Co2Cr2Ni3Pt (space group Fmmm) | r2SCAN | magnetic moment: 1.05 μB/atom
KCrS2 (space group P-3m1), (11-20) surface, 3.6 Å film | PBEsol | magnetic moment: 0.75 μB/atom
double perovskite Ca2FeO6Re(010), 5.5 Å thick | LDA | magnetic moment: 0.30 μB/atom
Al7O12Ti (space group P1) | PBEsol | magnetic moment: 0.05 μB/atom